Calculated properties

[r2SCAN+DMFT at 600 K, paramagnetic] SrMo2O4 [I41/amd], double counting: following, bands: r2scan, kelvin: 600: Eg (DMFT, paramagnetic) = 1.34 eV, largest persistent on-site moment along one axis in the paramagnetic DMFT solution = 2.73 μ_B, maximum root-mean-square z component of the instantaneous local moment in DMFT = 2.90 μ_B
[r2SCAN+DMFT at 600 K, paramagnetic] LiMoO(PO4) [P-1] (remark: probably too wide): Eg (DMFT, paramagnetic) = 1.2 eV